When an O atom (of a hydroxyl; neighbours In at 2.10 Å (which has 5 O), In at 2.10 Å (6 O); H at 0.990 Å; 0.99 Å from the defect) at interstitial H (charge +1; as a hydroxyl; nearest metals Ga at 2.5 Å, In at 2.7 Å, In at 2.7 Å, In at 2.8 Å and Zn at 3.1 Å) in amorphous InGaZnO4 of low density (5.53 g/cm³) (1 eV broadening, energy scale calibrated to ZnO's measured peak) is calculated with r2SCAN with a full core hole (remark: not checked against measurements; a learned potential made the glass), the O K-edge absorption cross section at the 1st of 2 peaks is 0.66 Mb and the σ<sub>peak</sub> (O K-edge, 2nd of 2 peaks) is 1.50 Mb.